## interstitial O near the interface of SiO2 on 4H-SiC(11-20), 0.4 Å into the amorphous SiO2 from interface 2, bonded to 1 C + 2 Si at charge 0, bonded to 2 Si at charge -2
DFT (r2SCAN) results
remark: one site in one model; shallow levels aren't counted; its rebonding leaves an atom further out short of a bond; its depth differs with its charge
equilibrium defect charge at EF − EV = 0, referenced to the 4H-SiC valence band: 0.00 e
q at EF = E_CBM (4H-SiC): -2 e